First-principles data

Compound & Space group & Case & Method & Remark & Result \\
\hline
Hf$_{3}$Co$_{8}$Cu & R3m & - & MACE-MPA-0 (machine-learned potential) & - & mean atomic volume 13 Å3/atom \\
Co5AlCu & I4mm & +0.8% biaxial strain in the (001) plane & HSE06 & doubtful: the cell isn't fully relaxed & net magnetization 1.3 μB per atom \\
KLiTlAs & R3m & - & PBEsol+D3(BJ) & - & elastic stiffness c13 16.12 GPa; elastic stiffness c33 34.29 GPa; elastic stiffness c44 14.14 GPa; Poisson's ratio (Voigt–Reuss–Hill average) 0.265; longitudinal acoustic velocity (polycrystalline average) 2.992 km/s; transverse elastic wave velocity in the polycrystal 1.692 km/s \\
Na$_{2}$GeN$_{2}$ & C2/m & - & sX-LDA & - & average electron effective mass 0.29 m₀ \\
ZnAsP & I2$_{1}$2$_{1}$2$_{1}$ & - & PET-OMat-S (machine-learned potential) & - & ΔE$_{f}$ -0.1 eV/atom \\
Ir$_{2}$Ni$_{2}$Ge$_{3}$Si & Pm & (010) in-plane biaxial strain of +1.5% & rSCAN & - & average DOS within approximately ±0.2 eV of the Fermi level 0.291 states/eV per atom \\
Zr4CN & Cmmm & - & WC & - & average DOS within approximately ±0.2 eV of the Fermi level 0.648 states/eV per atom \\
Au3VSSe3 & R3m & - & r²SCAN & - & calculated VBM–CBM gap 0.7 eV \\
Mg$_{4}$Mo$_{3}$WN$_{8}$ & Imm2 & (001) in-plane biaxial strain of -2% & r²SCAN & - & directional harmonic mean hole mass ⟨1/m$_{h}$*⟩⁻¹ 0.376 m₀; E$_{strained}$ − E$_{unstrained}$ 15.77 meV/atom; half-trace of the in-plane stress tensor (compression negative) -13.20 GPa \\
ordered In$_{0.4}$Al$_{0.6}$P & R3m & (0001) in-plane biaxial strain of +2% & GGA-PBEsol & - & mean atomic volume 23 Å3/atom \\
GaB$_{2}$As$_{2}$Sb & Imm2 & (100) in-plane biaxial strain of +0.5% & r²SCAN & - & average DOS within approximately ±0.2 eV of the Fermi level 0.086 states/eV per atom; E$_{strained}$ − E$_{unstrained}$ 0.641 meV/atom; half-trace of the in-plane stress tensor (compression negative) 1.081 GPa \\
CoC$_{4}$N$_{2}$H$_{4}$Cl$_{2}$ & Cmmm & - & HSE06 & - & maximum site-projected spin moment 0.917 Bohr magnetons \\
PbCdS$_{2}$ & P3m1 & at a pressure of 2 GPa & LDA & - & average electron effective mass 0.38 m₀ \\
Fe2Pd9Cu & P4/mmm & - & EAM (force field) & - & elastic stiffness c44 80.82 GPa; Poisson's ratio (Voigt–Reuss–Hill average) 0.367; longitudinal acoustic velocity (polycrystalline average) 4.873 km/s; transverse elastic wave velocity in the polycrystal 2.235 km/s; Debye temperature from elastic constants 310.7 K \\
Ba$_{2}$Rh$_{2}$Zn & R$\bar{3}$m & - & LDA & doubtful: it includes the strain energy of another functional's geometry & ΔE$_{f}$ -0.2 eV/atom \\
C$_{17}$H$_{22}$O$_{5}$S & P1 & at a pressure of 3 GPa & HSE06+D3(BJ) & - & calculated minimum direct band gap 4.562 eV \\